Calculated properties

rhombohedral CsBiF₄ in R3̄m by r2SCAN (remark: without LO-TO splitting) -> top zone-centre optical mode 433 cm-1
rhombohedral Al₄Zr₂C₅ in R3̄m, +1.5% (0001) biaxial strain by optB88-vdW -> density of electronic states g(E) within roughly 0.4 eV on either side of the Fermi level 0.166 states/eV per atom
Ta3S4 in C2/m, -2% uniaxial strain along [100] by PET-OMat-S (machine-learned potential) -> strain energy 2.982 meV per atom, uniaxial stress σ (positive in tension) -2.711 GPa
CdSbSe3 in C2/m by r²SCAN+rVV10 (remark: doubtful: it includes the strain energy of another functional's geometry) -> formation energy per atom -0.28 eV/atom
cubic palladium(II) selenide in F4̄3m by SCAN -> density of electronic states g(E) within roughly 0.2 eV on either side of the Fermi level 0.841 states/eV per atom, Fermi velocity averaged over the Fermi surface 6.677 10⁵ m/s
tetragonal Co₃Ni₃Cd₂N₂ in P4mm by PBEsol -> average volume per atom 10.9 Å³ per atom
monoclinic Sc₂YN₃ in C2/m, fixed Sc₂InN₃ cell by PBEsol -> density of electronic states g(E) within roughly 0.4 eV on either side of the Fermi level 0.047 states/eV per atom
orthorhombic Sn₂GeSiO₈ in Cmm2, -1.5% (010) biaxial strain by revPBE -> theoretical Eg (direct) 1.277 eV
orthorhombic Pd₅NiGe₃ in Amm2, -0.8% (001) biaxial strain by PBEsol -> density of electronic states g(E) within roughly 0.2 eV on either side of the Fermi level 0.234 states/eV per atom, strain energy 1.064 meV per atom, average in-plane stress (tensile positive) -1.459 GPa
HfSnO4 in Cmmm, +2.4% biaxial strain in the (001) plane by PBEsol -> lowest zone-center optical phonon frequency (negative if imaginary) 120.3 cm-1
Ti4V3N7 in C2/m, +2% uniaxial strain along [100] by LDA -> density of electronic states g(E) within roughly 0.4 eV on either side of the Fermi level 0.508 states/eV per atom, strain energy 4.778 meV per atom, uniaxial stress σ (positive in tension) 8.214 GPa
B2 rhodium aluminide in Pm3̄m by PBE+SOC -> average volume per atom 13.5 Å³ per atom